Relaxed structures from a DFT study of interstitial H near the interface of SiO2 on Ge(001)

They can include metastable forms and reference structures, such as a clean host or a free molecule. Learned potentials proposed many of the starting structures, and made any amorphous part.

A periodic cell (Ge96H5O71Si30, charge +1), relaxed in r2SCAN:
202
Lattice="11.3532 0 0 0 11.3532 0 -0.0758 -0.4005 28.642" pbc="T T T"
O 0.002 5.653 0.322
O 5.68 11.121 0.487
Ge 9.796 10.042 0.675
Ge 6.916 6.872 0.775
Ge 10.289 4.36 0.905
Ge 3.599 3.682 0.99
Ge 1.971 1.827 1.097
Ge 1.143 6.773 1.093
Ge 4.463 9.976 1.1
Ge 6.697 1.038 1.157
Ge 8.472 5.521 2.133
Ge 11.192 8.541 2.157
Ge 0.057 2.73 2.326
Ge 5.464 2.795 2.293
Ge 5.642 8.289 2.346
Ge 8.482 11.228 2.344
Ge 2.706 5.459 2.404
Ge 2.841 11.288 2.372
Ge 7.052 4.143 3.625
Ge 9.846 7.017 3.608
Ge 9.915 1.327 3.698
Ge 4.18 6.901 3.731
Ge 7.081 9.74 3.747
Ge 1.332 9.829 3.652
Ge 4.26 1.269 3.835
Ge 1.338 4.114 3.884
Ge 8.452 2.725 5.089
Ge 5.643 5.518 5.123
Ge 11.24 5.606 5.129
Ge 2.745 8.378 5.085
Ge 11.307 11.229 5.122
Ge 2.807 2.688 5.223
Ge 8.491 8.346 5.154
Ge 5.672 11.178 5.18
Ge 9.841 4.162 6.535
Ge 4.175 9.776 6.535
Ge 1.359 1.268 6.58
Ge 7.078 1.285 6.557
Ge 4.239 4.119 6.586
Ge 7.04 6.946 6.553
Ge 1.345 6.981 6.556
Ge 9.903 9.793 6.552
Ge 11.286 2.731 7.935
Ge 5.604 8.361 7.943
Ge 5.645 2.688 7.992
Ge 2.785 5.547 7.958
Ge 8.443 5.543 7.991
Ge 11.303 8.39 8.002
Ge 2.774 11.197 7.977
Ge 8.482 11.21 7.964
Ge 4.204 1.258 9.391
Ge 9.889 1.302 9.355
Ge 1.369 4.116 9.379
Ge 7.049 4.118 9.417
Ge 4.203 6.956 9.383
Ge 9.871 6.955 9.414
Ge 1.363 9.807 9.423
Ge 7.025 9.785 9.356
Ge 11.286 -0.087 10.796
Ge 2.781 2.678 10.805
Ge 8.476 2.678 10.797
Ge 5.612 5.536 10.811
Ge 11.312 5.526 10.81
Ge 2.803 8.38 10.799
Ge 8.425 8.389 10.805
Ge 5.619 11.184 10.799
Ge 7.05 1.247 12.197
Ge 4.214 4.089 12.217
Ge 9.91 4.064 12.218
Ge 1.388 6.971 12.198
Ge 7.008 6.97 12.246
Ge 4.208 9.78 12.25
Ge 9.827 9.869 12.182
Ge 1.355 1.282 12.261
Ge 11.289 8.469 13.501
Ge 5.651 2.642 13.613
Ge 2.81 5.525 13.606
Ge 8.46 5.494 13.557
Ge 2.753 -0.182 13.658
Ge 8.417 -0.127 13.698
Ge 11.302 2.676 13.726
Ge 5.585 8.372 13.725
Ge 9.909 6.974 14.824
Ge 4.167 1.26 15.026
Ge 7.1 4.055 15
Ge 1.343 4.21 15.081
Ge 4.15 6.937 15.134
Ge 1.358 9.728 15.085
Ge 9.854 1.246 15.167
Ge 6.995 9.797 15.159
Ge 0.364 6.17 16.222
Ge 3.049 2.995 16.311
Ge 8.692 8.446 16.303
Ge 8.803 3.042 16.436
Ge 5.524 5.295 16.354
Ge 2.231 7.838 16.368
Ge 5.523 -0.103 16.515
Ge 11.041 10.871 16.475
H 9.894 4.098 16.597
O 10.017 9.475 16.829
O 4.271 4.154 16.863
O 6.542 1.059 17.375
O 6.486 5.653 17.824
O 10.822 6.03 17.766
O 8.229 7.692 17.826
H 2.507 8.201 17.824
O 4.574 10.395 17.773
O 2.457 2.354 17.863
O 8.361 2.708 18.128
O 0.033 -0.057 18.169
O 5.627 8.013 18.165
Si 6.912 7.066 18.505
Si 7.006 1.978 18.624
O 1.154 4.444 18.81
Si 5.155 9.373 18.893
O 5.893 3.06 19.028
Si 2.235 3.304 19.15
Si 0.087 5.587 19.191
O 8.976 10.697 19.19
Si 10.574 10.766 19.47
O 3.564 4.104 19.575
O 6.463 9.98 19.594
O 0.785 6.887 19.869
O 10.99 9.27 19.922
O 7.234 1.102 19.96
O 4.065 8.978 20.002
Si 5.029 3.81 20.138
O 7.243 7.016 20.116
Si 7.66 10.908 20.093
O 10.315 4.982 20.166
O 1.783 2.403 20.418
O 5.578 5.236 20.602
O 10.864 0.445 20.682
Si 0.463 8.198 20.764
O 9.528 2.663 21.231
Si 6.867 5.914 21.256
Si 3.369 8.436 21.343
O 1.829 8.909 21.275
Si 9.545 4.274 21.386
O 8.035 4.815 21.408
O 3.356 6.81 21.446
O 4.938 2.951 21.512
O 7.948 10.559 21.641
Si 10.445 1.47 21.847
Si 1.643 2.925 21.947
O 1.69 4.575 21.851
O 11.057 7.673 22.107
O 0.352 2.192 22.548
Si 2.681 5.735 22.462
O 4.122 9.083 22.626
O 10.29 4.62 22.792
O 6.498 6.447 22.766
O 2.837 2.508 22.946
Si 4.229 3.326 22.918
Si 8.212 -0.004 23.018
O 9.69 0.628 23.013
O 7.192 1.246 23.18
O 3.899 4.899 23.153
O 4.807 0.197 23.409
O 1.792 6.621 23.485
Si 0.384 7.434 23.562
Si 4.289 10.088 23.875
Si 5.824 1.284 24.015
O 5.21 2.773 24.064
Si 9.935 5.199 24.25
O 0.634 8.887 24.211
O 7.947 10.305 24.224
O 8.355 5.442 24.265
Si 7.021 6.318 24.308
O 10.729 6.582 24.49
O 2.866 10.311 24.592
O 7.369 7.8 24.843
O 5.436 9.537 24.898
Si 7.023 9.343 25.131
Si 1.617 9.563 25.281
O 10.254 4.181 25.48
O 6.11 5.577 25.468
O 6.168 0.963 25.583
O 8.373 2.407 26.029
O 2.24 8.391 26.214
O 0.746 10.59 26.189
Si 6.93 1.961 26.576
Si 9.24 3.668 26.625
H 9.539 8.097 26.57
O 7.502 9.631 26.694
Si 6.531 4.865 26.88
O 6.083 3.273 26.967
O 8.159 4.835 27.014
Si 8.532 8.62 27.516
H 7.204 0.006 27.551
Si 2.431 8.368 27.811
Si 0.751 10.843 27.791
O 7.194 0.933 27.901
O 9.917 3.151 27.99
O 1.588 0.842 28.076
H 3.832 3.626 28.186
O 5.89 5.545 28.208
O 7.719 7.455 28.242
O 3.936 8.795 28.215
O 2.041 6.913 28.358
O 10.668 -0.39 28.524
O 1.44 9.508 28.459

A periodic cell (Ge96H5O71Si30, charge +1), relaxed in r2SCAN:
202
Lattice="11.3532 0 0 0 11.3532 0 -0.0758 -0.4005 28.642" pbc="T T T"
O 0.005 5.676 0.322
O 5.693 11.137 0.328
Ge 9.836 10.101 0.619
Ge 6.945 6.844 0.784
Ge 10.287 4.37 0.863
Ge 3.639 3.699 1.003
Ge 6.807 1.185 1.07
Ge 1.998 1.858 1.069
Ge 1.146 6.783 1.103
Ge 4.432 9.933 1.101
Ge 8.46 5.468 2.14
Ge 11.18 8.561 2.128
Ge 0.061 2.738 2.285
Ge 5.444 2.741 2.339
Ge 5.68 8.285 2.34
Ge 8.48 11.244 2.292
Ge 2.85 -0.031 2.37
Ge 2.712 5.465 2.406
Ge 7.046 4.111 3.639
Ge 9.832 7.021 3.577
Ge 1.337 9.822 3.63
Ge 9.919 1.333 3.665
Ge 4.182 6.916 3.722
Ge 7.09 9.777 3.727
Ge 4.244 1.268 3.879
Ge 1.329 4.115 3.867
Ge 8.463 2.715 5.09
Ge 5.646 5.523 5.112
Ge 11.232 5.616 5.107
Ge 2.748 8.387 5.079
Ge 8.488 8.358 5.129
Ge 11.313 11.239 5.097
Ge 2.782 2.697 5.23
Ge 5.676 11.179 5.191
Ge 9.844 4.17 6.525
Ge 1.34 6.985 6.541
Ge 7.041 6.958 6.538
Ge 4.175 9.778 6.537
Ge 9.904 9.801 6.531
Ge 1.344 1.275 6.581
Ge 7.085 1.288 6.561
Ge 4.232 4.13 6.576
Ge 11.28 2.742 7.936
Ge 5.606 8.364 7.94
Ge 5.643 2.699 7.982
Ge 2.781 5.557 7.952
Ge 8.443 5.554 7.978
Ge 11.301 8.399 7.986
Ge 2.771 11.206 7.971
Ge 8.488 11.212 7.961
Ge 4.202 1.269 9.383
Ge 9.887 1.312 9.354
Ge 1.365 4.128 9.377
Ge 7.047 4.13 9.406
Ge 4.201 6.965 9.378
Ge 9.869 6.968 9.403
Ge 1.358 9.816 9.414
Ge 7.024 9.791 9.353
Ge 11.287 -0.075 10.794
Ge 2.78 2.687 10.8
Ge 8.472 2.69 10.79
Ge 5.611 5.545 10.804
Ge 11.307 5.542 10.806
Ge 2.801 8.393 10.789
Ge 8.427 8.399 10.802
Ge 5.616 11.195 10.793
Ge 7.05 1.258 12.191
Ge 4.214 4.098 12.209
Ge 9.902 4.08 12.212
Ge 1.388 6.989 12.191
Ge 7.006 6.979 12.237
Ge 4.198 9.796 12.246
Ge 9.825 9.884 12.181
Ge 1.356 1.293 12.262
Ge 11.299 8.496 13.499
Ge 5.653 2.653 13.606
Ge 2.805 5.535 13.591
Ge 8.454 5.508 13.558
Ge 2.752 -0.164 13.673
Ge 8.409 -0.115 13.7
Ge 11.296 2.691 13.716
Ge 5.578 8.382 13.707
Ge 9.92 6.993 14.806
Ge 4.182 1.277 15.035
Ge 7.087 4.069 15.002
Ge 1.341 4.221 15.068
Ge 4.14 6.953 15.113
Ge 1.345 9.759 15.111
Ge 9.846 1.273 15.163
Ge 6.98 9.8 15.15
Ge 0.37 6.184 16.206
Ge 3.047 3.01 16.304
Ge 5.497 5.309 16.341
Ge 8.697 8.462 16.273
Ge 8.795 3.064 16.439
Ge 2.231 7.853 16.36
Ge 5.531 -0.098 16.53
Ge 11.015 10.913 16.505
H 9.879 4.13 16.595
O 9.976 9.526 16.834
O 4.233 4.195 16.889
O 6.609 1.02 17.378
O 2.448 2.338 17.84
O 6.464 5.686 17.794
O 10.839 6.046 17.754
O 8.264 7.664 17.778
H 2.521 8.189 17.819
O 4.582 10.438 17.812
O 8.371 2.719 18.134
O 5.69 8.093 18.126
O 11.287 0.002 18.208
Si 6.929 7.091 18.464
Si 7.031 1.96 18.629
O 1.23 4.491 18.742
Si 5.155 9.393 18.919
O 5.881 3.015 19.003
Si 2.215 3.28 19.132
Si 0.122 5.581 19.165
O 8.934 10.61 19.318
Si 10.538 10.749 19.518
O 3.558 3.979 19.663
O 6.394 10.011 19.725
O 0.8 6.871 19.877
O 11.042 9.257 19.88
O 7.262 1.115 19.982
O 4.035 8.909 19.961
Si 5.062 3.769 20.149
O 10.362 4.913 20.111
O 7.256 7.033 20.07
Si 7.622 10.914 20.201
O 1.631 2.407 20.361
O 5.588 5.236 20.499
O 10.834 0.386 20.764
Si 0.477 8.189 20.759
O 9.527 2.637 21.232
Si 6.873 5.902 21.176
Si 9.555 4.252 21.335
O 8.051 4.812 21.313
Si 3.378 8.411 21.34
O 1.837 8.888 21.301
O 3.361 6.788 21.465
O 5.089 2.982 21.568
O 1.668 4.56 21.839
O 7.863 10.631 21.771
Si 10.431 1.457 21.895
Si 1.613 2.912 21.904
O 11.04 7.68 22.09
Si 2.662 5.709 22.463
O 0.351 2.181 22.573
O 4.16 9.096 22.588
O 10.295 4.627 22.735
O 6.482 6.425 22.677
O 2.87 2.454 22.798
Si 4.243 3.297 22.914
Si 8.178 0.057 23.149
O 9.666 0.666 23.088
O 3.868 4.862 23.154
O 7.174 1.306 23.369
O 4.841 0.176 23.516
O 1.761 6.6 23.475
Si 0.355 7.418 23.547
Si 4.307 10.051 23.881
O 5.11 2.751 24.148
Si 5.791 1.292 24.188
Si 9.91 5.179 24.195
O 8.325 5.395 24.178
Si 7.03 6.328 24.207
O 0.603 8.864 24.218
O 7.937 10.365 24.366
O 10.684 6.571 24.459
O 2.866 10.25 24.57
O 7.453 7.814 24.669
O 5.425 9.448 24.908
Si 7.02 9.287 25.138
Si 1.609 9.533 25.267
O 10.224 4.162 25.421
O 6.101 5.678 25.395
O 6.087 0.997 25.77
O 8.3 2.449 26.034
O 2.226 8.358 26.207
O 0.769 10.582 26.183
H 9.522 8.035 26.531
Si 9.201 3.692 26.58
Si 6.89 2.036 26.719
Si 6.522 4.954 26.8
O 7.377 9.399 26.75
O 6.019 3.404 26.895
O 8.153 4.903 26.955
Si 8.577 8.573 27.529
Si 2.438 8.359 27.795
Si 0.805 10.863 27.778
O 9.925 3.208 27.937
O 1.679 0.843 28.046
O 7.239 1.337 28.131
O 5.914 5.73 28.099
H 5.973 10.406 28.119
H 3.919 3.639 28.209
O 3.954 8.809 28.18
O 2.083 6.918 28.389
O 1.474 9.514 28.45
O 10.747 -0.322 28.548
O 7.987 7.455 28.511

A periodic cell (Ge96H5O71Si30, charge -1), relaxed in r2SCAN:
202
Lattice="11.3532 0 0 0 11.3532 0 -0.0758 -0.4005 28.642" pbc="T T T"
Ge 5.76 1.306 0.401
O 0.045 5.623 0.406
O 5.926 10.908 0.637
Ge 6.956 6.861 0.806
Ge 9.628 10.299 0.769
Ge 10.296 4.333 0.928
Ge 3.553 3.775 1.138
Ge 4.526 9.923 1.137
Ge 1.97 1.859 1.15
Ge 1.07 6.84 1.187
Ge 8.465 5.462 2.159
Ge 11.072 8.632 2.159
Ge 8.192 0.286 2.251
Ge 5.411 2.708 2.337
Ge 0.026 2.688 2.384
Ge 5.702 8.272 2.412
Ge 2.87 11.278 2.377
Ge 2.641 5.534 2.508
Ge 7.079 4.025 3.614
Ge 9.83 7.008 3.621
Ge 1.346 9.795 3.648
Ge 9.922 1.195 3.722
Ge 7.195 9.831 3.68
Ge 4.226 6.883 3.776
Ge 4.244 1.236 3.894
Ge 1.312 4.096 3.925
Ge 8.52 2.664 5.1
Ge 5.688 5.451 5.115
Ge 2.78 8.37 5.098
Ge 8.472 8.355 5.142
Ge 11.222 5.596 5.156
Ge 5.705 11.134 5.173
Ge 0.022 11.206 5.155
Ge 2.795 2.664 5.255
Ge 7.053 6.927 6.546
Ge 9.923 9.771 6.545
Ge 1.373 1.251 6.632
Ge 7.087 1.269 6.554
Ge 4.249 4.1 6.591
Ge 9.83 4.151 6.561
Ge 1.355 6.974 6.556
Ge 4.193 9.776 6.551
Ge 5.612 8.34 7.941
Ge 5.657 2.67 7.997
Ge 11.286 2.724 7.953
Ge 2.795 5.537 7.958
Ge 8.446 5.542 8.009
Ge 11.312 8.38 8.008
Ge 2.804 11.191 8.008
Ge 8.497 11.194 7.957
Ge 4.229 1.247 9.414
Ge 9.892 1.29 9.362
Ge 1.381 4.106 9.386
Ge 7.055 4.109 9.422
Ge 4.213 6.946 9.387
Ge 9.886 6.946 9.424
Ge 1.374 9.799 9.429
Ge 7.042 9.766 9.352
Ge 11.298 -0.092 10.802
Ge 2.796 2.67 10.813
Ge 8.483 2.67 10.803
Ge -0.026 5.519 10.818
Ge 5.62 5.526 10.816
Ge 2.815 8.374 10.801
Ge 8.443 8.383 10.811
Ge 5.647 11.17 10.808
Ge 7.069 1.237 12.207
Ge 4.225 4.082 12.224
Ge 9.92 4.059 12.22
Ge 1.403 6.969 12.2
Ge 7.021 6.962 12.243
Ge 9.839 9.869 12.189
Ge 1.368 1.277 12.268
Ge 4.219 9.776 12.251
Ge 11.312 8.477 13.502
Ge 5.668 2.635 13.614
Ge 2.821 5.523 13.605
Ge 8.473 5.492 13.561
Ge 2.77 -0.182 13.669
Ge 8.435 -0.126 13.712
Ge 11.311 2.674 13.728
Ge 5.598 8.366 13.717
Ge 9.935 6.978 14.815
Ge 4.193 1.258 15.038
Ge 7.112 4.05 15.002
Ge 1.354 4.209 15.078
Ge 4.162 6.94 15.124
Ge 1.37 9.736 15.101
Ge 9.87 1.255 15.181
Ge 7.004 9.787 15.154
Ge 0.389 6.177 16.214
Ge 3.063 2.998 16.301
Ge 5.527 5.295 16.337
Ge 8.719 8.454 16.282
Ge 8.814 3.049 16.449
Ge 2.254 7.841 16.369
Ge 5.55 -0.113 16.524
Ge 11.052 10.887 16.496
H 9.898 4.112 16.618
O 4.265 4.174 16.875
O 10.008 9.507 16.852
O 6.616 1.015 17.379
O 2.457 2.349 17.849
O 6.498 5.664 17.799
O 10.848 6.069 17.764
O 8.264 7.678 17.797
H 2.533 8.186 17.83
O 4.608 10.419 17.814
O 8.375 2.716 18.147
O 0.016 -0.035 18.2
O 5.675 8.046 18.155
Si 6.942 7.071 18.476
Si 7.029 1.959 18.627
O 1.187 4.472 18.769
Si 5.184 9.38 18.92
O 5.874 3.015 18.989
Si 2.228 3.3 19.13
Si 0.112 5.6 19.178
O 8.977 10.679 19.26
Si 10.58 10.759 19.503
O 3.562 4.062 19.597
O 6.465 9.982 19.674
O 0.807 6.882 19.892
O 11.021 9.258 19.912
O 7.247 1.109 19.98
O 4.08 8.95 20
Si 5.047 3.789 20.115
O 10.339 4.965 20.13
O 7.282 7.011 20.081
Si 7.664 10.916 20.163
O 1.715 2.415 20.383
O 5.601 5.232 20.508
O 10.882 0.409 20.737
Si 0.489 8.201 20.777
O 9.56 2.65 21.199
Si 6.884 5.892 21.195
O 8.047 4.786 21.337
O 1.853 8.916 21.281
Si 9.563 4.262 21.351
Si 3.393 8.435 21.358
O 5.011 2.967 21.508
O 3.368 6.808 21.454
O 7.944 10.6 21.716
O 1.69 4.58 21.836
Si 10.457 1.47 21.869
Si 1.638 2.932 21.92
O 11.077 7.698 22.121
Si 2.684 5.73 22.462
O 0.365 2.2 22.559
O 4.148 9.092 22.627
O 10.31 4.621 22.747
O 6.492 6.417 22.686
O 2.862 2.485 22.859
Si 4.25 3.311 22.897
Si 8.208 0.048 23.097
O 9.689 0.679 23.053
O 3.898 4.881 23.133
O 7.175 1.284 23.238
O 4.829 0.174 23.493
O 1.795 6.614 23.485
Si 0.39 7.437 23.583
Si 4.333 10.048 23.922
Si 5.822 1.288 24.111
O 5.173 2.763 24.076
Si 9.934 5.178 24.216
O 8.352 5.401 24.172
Si 7.072 6.358 24.215
O 0.65 8.876 24.251
O 7.976 10.388 24.323
O 10.719 6.566 24.468
O 7.533 7.849 24.588
O 2.908 10.231 24.648
O 5.495 9.452 24.888
Si 7.094 9.299 25.134
Si 1.629 9.537 25.346
O 10.256 4.162 25.434
O 6.147 5.759 25.42
O 6.157 1.005 25.667
O 8.369 2.43 26.039
O 0.784 10.602 26.228
O 2.196 8.349 26.287
Si 6.917 2.049 26.65
Si 9.243 3.682 26.612
H 9.686 8.15 26.734
O 7.486 9.395 26.701
O 6.038 3.425 26.753
Si 6.555 4.968 26.804
O 8.184 4.888 26.946
Si 8.605 8.634 27.63
Si 0.751 10.872 27.839
Si 2.413 8.376 27.887
O 9.968 3.214 27.964
O 1.614 0.859 28.12
H 4.476 1.071 28.092
O 7.111 1.374 28.095
O 5.943 5.666 28.136
O 3.927 8.812 28.231
H 3.845 3.707 28.339
O 7.983 7.395 28.439
O 10.669 -0.314 28.541
O 2.037 6.936 28.476
O 1.429 9.531 28.51

A periodic cell (Ge96H5O71Si30, charge -1), relaxed in r2SCAN:
202
Lattice="11.3532 0 0 0 11.3532 0 -0.0758 -0.4005 28.642" pbc="T T T"
O 8.17 7.92 0.071
O 0.016 5.672 0.354
O 5.869 11.053 0.425
Ge 9.831 10.167 0.632
Ge 10.254 4.371 0.828
Ge 6.932 6.9 0.808
Ge 6.764 1.132 0.998
Ge 3.693 3.716 1.012
Ge 2.044 1.874 1.063
Ge 1.147 6.784 1.143
Ge 4.576 10.043 1.052
Ge 8.436 5.464 2.133
Ge 11.177 8.587 2.123
Ge 0.064 2.74 2.249
Ge 5.487 2.709 2.319
Ge 2.902 11.318 2.337
Ge 8.451 11.304 2.299
Ge 2.724 5.459 2.426
Ge 5.653 8.323 2.354
Ge 7.042 4.094 3.636
Ge 9.83 7.023 3.56
Ge 1.367 9.839 3.606
Ge 9.943 1.322 3.657
Ge 4.197 6.922 3.728
Ge 7.123 9.774 3.716
Ge 4.253 1.283 3.866
Ge 1.324 4.107 3.857
Ge 8.486 2.715 5.077
Ge 5.66 5.521 5.108
Ge 11.232 5.615 5.093
Ge 2.761 8.396 5.072
Ge 8.496 8.355 5.127
Ge -0.012 11.242 5.088
Ge 2.786 2.692 5.223
Ge 5.691 11.181 5.167
Ge 7.096 1.288 6.543
Ge 9.85 4.172 6.521
Ge 1.347 6.989 6.525
Ge 7.052 6.955 6.535
Ge 4.191 9.787 6.526
Ge 9.92 9.802 6.516
Ge 1.358 1.275 6.583
Ge 4.237 4.131 6.565
Ge 11.287 2.743 7.929
Ge 2.787 5.56 7.94
Ge 5.615 8.367 7.93
Ge 8.498 11.213 7.947
Ge 5.652 2.698 7.968
Ge 8.45 5.553 7.976
Ge 11.31 8.4 7.977
Ge 2.786 11.207 7.968
Ge 9.895 1.312 9.346
Ge 7.036 9.792 9.343
Ge 4.215 1.27 9.378
Ge 1.374 4.129 9.369
Ge 7.053 4.127 9.397
Ge 4.209 6.966 9.368
Ge 9.878 6.969 9.396
Ge 1.368 9.816 9.405
Ge 11.295 -0.076 10.788
Ge 2.788 2.687 10.793
Ge 8.477 2.687 10.783
Ge 5.617 5.543 10.795
Ge 11.314 5.542 10.8
Ge 2.81 8.394 10.781
Ge 8.437 8.4 10.796
Ge 5.629 11.194 10.788
Ge 7.061 1.254 12.189
Ge 4.22 4.096 12.204
Ge 9.907 4.077 12.205
Ge 1.395 6.992 12.182
Ge 7.013 6.978 12.227
Ge 4.203 9.798 12.239
Ge 9.833 9.886 12.179
Ge 1.365 1.293 12.257
Ge 11.309 8.497 13.495
Ge 5.659 2.647 13.599
Ge 2.808 5.536 13.581
Ge 8.46 5.506 13.552
Ge 2.759 -0.165 13.673
Ge 8.42 -0.114 13.705
Ge 11.3 2.688 13.712
Ge 5.582 8.38 13.694
Ge 9.931 6.99 14.798
Ge 4.192 1.274 15.038
Ge 7.089 4.065 14.994
Ge 1.343 4.224 15.059
Ge 4.142 6.955 15.099
Ge 1.348 9.761 15.115
Ge 6.979 9.794 15.14
Ge 9.859 1.273 15.175
Ge 0.377 6.186 16.209
Ge 3.046 3.013 16.291
Ge 5.492 5.307 16.322
Ge 8.7 8.46 16.253
Ge 8.798 3.068 16.438
Ge 2.239 7.852 16.356
Ge 5.54 -0.108 16.535
Ge 11.022 10.907 16.529
H 9.875 4.14 16.599
O 9.965 9.53 16.834
O 4.224 4.204 16.887
O 6.647 0.999 17.361
O 2.426 2.338 17.819
O 6.466 5.694 17.765
O 10.853 6.064 17.761
O 8.272 7.655 17.756
H 2.534 8.18 17.818
O 4.601 10.453 17.841
O 8.378 2.718 18.133
O 5.706 8.11 18.121
O 11.297 -0.046 18.243
Si 6.936 7.091 18.445
Si 7.042 1.944 18.618
O 1.257 4.518 18.724
Si 5.165 9.393 18.942
O 5.872 2.987 18.967
Si 2.203 3.275 19.116
Si 0.133 5.585 19.171
O 8.934 10.596 19.347
Si 10.539 10.719 19.559
O 3.559 3.923 19.669
O 6.396 10.001 19.768
O 0.802 6.865 19.904
O 11.023 9.226 19.943
O 7.261 1.107 19.973
O 7.268 7.021 20.043
O 4.032 8.887 19.958
Si 5.074 3.743 20.132
O 10.375 4.889 20.095
Si 7.625 10.913 20.237
O 1.576 2.414 20.329
O 5.591 5.225 20.425
O 10.847 0.36 20.794
Si 0.484 8.167 20.816
Si 6.867 5.88 21.137
O 9.54 2.612 21.196
O 8.045 4.783 21.25
Si 9.551 4.227 21.314
O 1.848 8.882 21.323
Si 3.393 8.408 21.361
O 3.364 6.782 21.478
O 5.146 2.978 21.555
O 1.673 4.555 21.824
O 7.878 10.662 21.802
Si 10.437 1.453 21.907
Si 1.616 2.908 21.879
O 11.068 7.636 22.146
Si 2.677 5.686 22.468
O 0.364 2.181 22.569
O 6.448 6.405 22.615
O 4.198 9.102 22.577
O 2.898 2.425 22.713
O 10.276 4.588 22.715
Si 4.273 3.26 22.897
O 9.669 0.695 23.109
O 3.885 4.825 23.123
Si 8.175 0.094 23.194
O 7.165 1.327 23.396
O 1.786 6.552 23.506
O 4.867 0.162 23.552
Si 0.363 7.34 23.613
Si 4.353 10.032 23.905
O 8.291 5.391 24.086
Si 7.032 6.366 24.143
O 5.094 2.732 24.151
Si 9.856 5.092 24.195
Si 5.807 1.285 24.28
O 0.608 8.777 24.3
O 7.966 10.399 24.399
O 10.704 6.444 24.488
O 7.539 7.854 24.477
O 2.886 10.167 24.565
O 5.478 9.391 24.891
Si 7.08 9.257 25.121
Si 1.643 9.476 25.314
O 10.052 4.015 25.374
O 6.094 5.817 25.357
O 6.035 0.965 25.825
O 7.982 2.494 26.162
O 0.816 10.556 26.205
O 2.259 8.32 26.266
Si 9.007 3.639 26.584
H 9.62 7.878 26.675
O 7.476 9.231 26.699
Si 6.487 5.069 26.775
O 5.884 3.593 26.906
O 8.12 4.996 26.93
Si 6.527 2.022 27.031
Si 8.643 8.521 27.581
Si 0.849 10.861 27.801
H 5.285 1.665 27.912
O 9.881 3.26 27.898
Si 2.49 8.358 27.859
O 1.721 0.847 28.045
O 5.928 5.95 28.043
H 3.965 3.749 28.244
O 3.994 8.812 28.209
O 7.532 1.424 28.271
O 2.112 6.919 28.453
O 1.505 9.515 28.484
O 10.802 -0.294 28.578
